Calculated properties

compound & case & method & remark & d(Mo–O) [Å] & minimum bond distance r$_{min}$(Mo–Mo) [Å] & d$_{max}$(Mo–Mo) [Å] & length of the Mo-I bond to the adsorbed species [Å] \\
\hline
Mo(110) slab with a p(2×1) array of O adatoms in threefold-coordinated hollows (½ monolayer) & surface Mo atom (bonded to O and 10 Mo, and to I of the adsorbate; 1.1 Å below the adsorbate-free surface's top heavy atom) beside intact adsorbed SiH2I2, at a coverage of 0.89/nm² & r2SCAN+rVV10 & at best metastable, as a reacted form is lower & 2.08 & 2.60 & 3.23 & 3.11 \\